Crystal	Space group	Case	Method	Remark	Result	measured
rhombohedral NiPtHf$_2$Ge$_2$	#160	on the lattice of Ti2PtNiGe2	evGW0@r2SCAN	-	computed band-gap energy 1.32 eV	-
monoclinic PbSnGe$_7$Si	#8	-	AM05	-	near-Fermi-level density of states (DOS, window half-width ≈ 0.4 eV) 0.080 states/eV per atom	-
CaZn3O4	R-3m	-	MACE-MPA-0+D3(BJ) (machine-learned potential)	without LO-TO splitting	highest phonon wavenumber at q = 0 (without LO–TO splitting) 536 cm^-1	-
orthorhombic CuAu$_7$	#69	-	DFT (PBEsol)	-	θ$_D$ from the mean sound velocity 152.2 K	-
MnGaGe	P4/nmm	-0.8% uniaxial strain along [100]	AM05	-	near-Fermi-level density of states (DOS, window half-width ≈ 0.2 eV) 0.710 states/eV per atom; spin polarization P close to the Fermi level -56.62 %; largest local magnetic moment (spin contribution) 1.718 μB; ΔE vs. the undeformed cell 0.292 meV atom⁻¹; uniaxial stress (tension positive) -0.873 GPa	unstrained MnGaGe (Cu2Sb type, P4/nmm): ordered moment = 1.66 μB (for Mn, M(I) site)
orthorhombic Pb$_2$Fe	#69	-	hybrid DFT (HSE06)	-	E$_f$ 0.22 eV per atom	-
monoclinic Ga$_3$InAsSb$_3$	#8	at 6 GPa	r2SCAN+SOC	-	mean atomic volume 21.5 Å³/atom	-
ZrCoSi2	R-3m	-	DFT-LDA	-	near-Fermi-level density of states (DOS, window half-width ≈ 0.2 eV) 0.560 states/eV per atom; Fermi velocity averaged over the Fermi surface 4.153 10⁵ m/s	-
Ca2Cu2PAs	P-6m2	-	DFT (r2SCAN)	-	near-Fermi-level density of states (DOS, window half-width ≈ 0.2 eV) 0.085 states/eV per atom	-
rhombohedral VTe$_2$ (vanadium(IV) telluride)	#160	on the lattice of TaTe2	r2SCAN+rVV10	-	net magnetization 0.34 μB/atom	-
monoclinic PbSi$_3$O$_8$	#10	-	DFT (r2SCAN)	-	mean distance d$_{avg}$ of the 6 nearest atoms from the Pb site 2.116 angstrom	-
rhombohedral ZnSiAs$_2$ (zinc silicon diarsenide)	#160	+2% biaxial strain in the (11-20) plane, other dimensions held	DFT (PBEsol)	-	near-Fermi-level density of states (DOS, window half-width ≈ 0.2 eV) 0.156 states/eV per atom; Fermi velocity averaged over the Fermi surface 4.275 10⁵ m/s; ΔE vs. the undeformed cell 8.148 meV atom⁻¹; average in-plane stress (tensile positive) 2.862 GPa	-
orthorhombic V$_3$HfCN$_3$	#38	-	DFT (PBEsol)	-	computed band-gap energy 0.00 eV	-
rhombohedral Bi$_2$Ag$_3$Rb$_2$Fr	#166	-	LAK	-	computed band-gap energy 0.94 eV	-
cubic SnCdLi$_2$	#216	-	DFT (PBEsol)	-	mean atomic volume 18.9 Å³/atom	-
rhombohedral Zn$_2$Hg$_2$MgTe$_5$	#160	-	DFT-LDA	-	electron effective mass 0.05 m₀	-